{"formula": "monoclinic ZnLi₂F₄", "sg": "C2/m, no. 12", "xc": "DFT-HSE06", "calculated E_gap [eV]": 7.63}
{"formula": "MnFe2(PO4)3", "sg": "Pm", "xc": "DFT-HSE06", "calculated E_gap [eV]": 2.90}
{"formula": "monoclinic C₁₂H₈O₂N₄", "sg": "C2/m, no. 12", "xc": "DFT-HSE06", "calculated E_gap [eV]": 2.00}
{"formula": "cubic AuHf₃N", "sg": "Pm-3m, no. 221", "xc": "DFT-r2SCAN", "calculated E_gap [eV]": 0.00}